formula; system; theory; remark; result
Si₂H₆ on clean Ti(0001); coverage 0.84 per nm², reacted: split into Si2H2 (on Ti) and 4 × H (on Ti), 4 Si-H bonds opened; vdW-DF2; -; shortest adsorbate–surface Si–Ti distance 2.49 Å
SiF₂ adsorbate on the silicon-terminated (111) face of TiSi₂ in the C54 structure; -; rev-vdW-DF2; -; "shortest Si-Ti distance (adsorbate Si, surface Ti) 2.47 Å; shortest Si-Si bond length at the adsorbate/surface interface 2.58 Å; max. F-Si bond length (adsorbate) 1.62 Å"
SiI₂CH₃ bound to the Si-terminated (210) face of TiSi (unit cell with b < c < a); -; rev-vdW-DF2; some starts fell apart, so it may be short-lived; "shortest Si-Ti distance (adsorbate Si, surface Ti) 2.50 Å; shortest I-Ti distance (adsorbate I, surface Ti) 2.83 Å; C–H bond length in the adsorbate 1.10 Å; C–Si bond length in the adsorbate 1.90 Å; max. Si-I bond length (adsorbate) 2.74 Å"
SiH₄/TiN(111) (Ti-terminated, clean); coverage 1.08 per nm², reacted: split into SiH2 (on Ti) and 2 × H (on Ti), 2 Si-H bonds opened; rev-vdW-DF2; may include a change of the slab's magnetic state; shortest adsorbate–surface Si–Ti distance 2.45 Å
SiH₃ adsorbed on the Si/Ti termination of Ti₅Si₃(0001); -; rev-vdW-DF2; the program warned about an electronic state; "shortest Si-Ti distance (adsorbate Si, surface Ti) 2.55 Å; shortest H-Ti distance (adsorbate H, surface Ti) 2.01 Å; max. Si-H bond length (adsorbate) 1.58 Å"